Crystal & Space group & System & Theory & Remark & Result \\
\hline
layered hexagonal (held flat) Al0.75Sc0.25N with C on 4.17% of the anion sites and O on 4.17% of the anion sites & - & zero pressure, one Al$_{36}$Sc$_{12}$C$_2$N$_{44}$O$_2$ SQS & HSE06 on r2SCAN+rVV10 geometries & not checked against measurements & valence band offset relative to the wurtzite phase (anion-aligned) 0.76 eV; E$_{CBM}$ − E$_{CBM}$(wurtzite), aligned at the anions -0.21 eV \\
cubic Y2O3 & Ia-3 & vanadium (V, which isn't a vacancy) on Y's site, charge -1, spin 3/2, on the Y site with 6 O at a mean 2.28 Å, about S6 symmetry, nucleus: O with 3 Y at 2.22 to 2.28 Å and 1 V at 2.27 Å, 2.27 Å from the atom with the most spin, mean of 6 alike & PBEsol on HSE06 geometries & - & isotropic hyperfine parameter a for ¹⁷O 1.56 MHz; ¹⁷O anisotropic HFCC A$_{aniso}$ (A∥ = A$_{iso}$ + 2A_aniso) 1.01 MHz; ¹⁷O nuclear quadrupole coupling e²Qq/h -1.96 MHz; ∫(ρ↑ − ρ↓) dV over the atom's Voronoi cell 0.039 electrons \\
SiO$_2$(101) surface (α-cristobalite) bearing 4.9 OH/nm² as single silanols & - & reaction O-WCl4* + H2S → O-WCl3(SH)* + HCl (co-reactant's ligand exchange; following O-H* + WCl5 → O-WCl4* + HCl; the grafted W is bonded to one O and one OH of the surface), 1.63 nm² simulation cell & transition-state theory on r2SCAN+rVV10 & this method missed its lab check on barriers; the products lie above the transition state; the saddle may be that of another motion & log10 of the rate in s⁻¹ per unoccupied site for gas-phase reactant at 1 Torr crossing the barrier at 200 °C 3.2; log10 of the rate in s⁻¹ per unoccupied site for gas-phase reactant at 1 Torr crossing the barrier at 300 °C 3.1; log10 of the rate in s⁻¹ per unoccupied site for gas-phase reactant at 1 Torr crossing the barrier at 400 °C 3.1; log10 k$_{ads}$→TS (k in s⁻¹) at 100 °C 3.3; log10 k$_{ads}$→TS (k in s⁻¹) at 200 °C 5.3; log10 k$_{ads}$→TS (k in s⁻¹) at 300 °C 6.7 \\
a 3-atom Zn cluster on hydroxylated monoclinic HfO2(-111), with 2.3 terminal OH and 2.3 bridging OH per nm² & - & unreacted with the surface & rev-vdW-DF2 & the same calculation in r2SCAN+rVV10 missed its lab check & energy difference between heaped or upright and flat-lying structures (former minus latter) 0.03 eV \\
amorphous Hf0.5Zr0.5O2 on amorphous SiO2 & - & Zr atom (bonded to 5 O at 1.94 to 2.16 Å; 2.0 Å from the defect's centre; 1.3 Å into the amorphous Hf0.5Zr0.5O2 from the interface) at an O vacancy (charge +2; 0.3 Å into the amorphous Hf0.5Zr0.5O2 from the interface) in a stack & PBEsol ΔSCF on HSE06 geometries & atoms' shifts narrowly missed their lab check; one small model of the interface; includes a wider rearrangement of the stack; atoms move off their sites & ΔBE(Zr 3d) vs. the interior mean of defect-free amorphous Hf$_{0.5}$Zr$_{0.5}$O$_2$ 0.83 eV; Zr 3d binding energy shift due to initial-state effects, relative to the line averaged over the interior of the amorphous Hf$_{0.5}$Zr$_{0.5}$O$_2$ before the defect is introduced 0.71 eV; total minus initial-state Zr 3d BE shift, both measured from the mean line inside the amorphous Hf$_{0.5}$Zr$_{0.5}$O$_2$ with the defect absent 0.12 eV \\
a-In–Ga–Zn–O with cation ratio In:Ga:Zn = 1:1:2 & - & Zn atom (bonded to 4 O; 3.38 Å from the defect) at an O vacancy (charge 0; the missing O was bonded to 1 In, 1 Ga and 2 Zn; nearest metals Zn at 1.8 Å, In at 1.9 Å, Zn at 1.9 Å, Ga at 2.5 Å and Zn at 3.4 Å) & LAK on r2SCAN geometries & such values missed their lab check; a learned potential made the glass & QCC C_Q for Zn-67 -25.0 MHz \\
Cl at a Σ = 11 (113)[1$\bar{1}$0] symmetric tilt GB in body-centred cubic W & - & W substitutional site, 1.4 Å off the boundary plane, 1 solute/1.00 nm² & r2SCAN meta-GGA & this method missed its lab check; the solute relaxes over 1 Å off that site & segregation energy relative to a substitutional site in bulk W (negative = favorable segregation) -2.56 eV \\
amorphous In-Ga-Zn oxide (In:Ga:Zn = 2:1:2) & - & Zn atom (neighbours O at 1.95, 2.04, 2.08, 2.15 and 2.32 Å; nearest metal In at 3.05 Å), defect-free, quenched sample 7 & HSE06 ΔSCF on r2SCAN geometries & not checked against measurements; a learned potential made the glass & Zn 2p core-level shift (CLS) from the mean Zn binding energy in the pristine film -0.01 eV \\